## Pb$_2$CdSe$_2$Te (space group P$\bar{3}$m1)
HSE06 results
calculated band gap: 0.9 eV

## CoNiB$_2$ (space group Amm2)
PBEsol results
volume: 8 Å³/atom

## LuAlNb$_2$O$_8$ (space group Cm)
PBEsol results
static dielectric constant: 18

## ScRhGa$_5$ (space group P4/mmm)
PBEsol results
remark: without LO-TO splitting
highest zone-center phonon: 266 cm-1

## NaLaSn2O6 (space group R3)
vdW-DF-C09 results
electron effective mass: 0.42 m_e

## Y$_3$CuO$_6$ (space group P2/m)
MS-PBEl results
remark: doubtful
hole mass (harmonic mean over directions): 1.220 m_e

## YCuOTe (space group P4/nmm), pressurized to 5 GPa
PBEsol results
calculated band gap: 1.4 eV

## Pb$_3$Hg$_2$ZnS$_6$ (space group P3m1)
PBEsol results
formation energy: -0.3 eV/atom

## Sb$_3$GaS$_3$Se$_3$ (space group R3), lattice parameters set to In$_3$GaS$_3$Se$_3$ values
PBEsol results
remark: without LO-TO splitting
highest zone-center phonon: 302 cm-1

## K2LiIrBr6 (space group P-3m1)
r²SCAN results
remark: without LO-TO splitting
highest zone-center phonon: 271 cm-1

## NbNiGe (space group F$\bar{4}$3m)
MACE-MPA-0 (machine-learned potential) results
longitudinal speed of sound in a polycrystal: 5.718 km/s
transverse speed of sound in a polycrystal: 2.916 km/s
elastic Debye temperature: 388.0 K

## In4GaAsSb4 (space group Imm2)
r²SCAN results
formation energy: -0.2 eV/atom

## KNaTa2O6 (space group Fm-3m)
MACE-MPA-0+D3(BJ) (machine-learned potential) results
remark: without LO-TO splitting
highest zone-center phonon: 938 cm-1

## Y2Ni6B (space group Fm-3m)
vdW-DF results
density of states within about 0.2 eV of the Fermi level: 0.690 states/eV per atom

## Ti4Pt4Sn3Si (space group Amm2)
r²SCAN results
calculated smallest direct gap: 0.937 eV

## AgZn$_2$InO$_4$ (space group I$\bar{4}$2m)
BEEF-vdW results
volume: 15 Å³/atom